H/Ge(111) at a coverage of one H on every top-layer Ge atom, etch step (*Ge)GeHCl2 + HCl(g) → *GeH + GeHCl3(g) (HCl breaking the last Ge-Ge back bond), A$_{cell}$ = 1.25 nm² / r2SCAN+rVV10 / Ge-Cl distance at the transition state (a bond that the reaction forms): 2.74 Å / Ge-H distance at the transition state (a bond that the reaction forms): 1.80 Å / scissile Cl–H bond length in the transition structure: 1.87 Å / scissile Ge–Ge bond length in the transition-state geometry: 2.83 Å / lower limit of the transition-state imaginary vibrational frequency: 647 cm^-1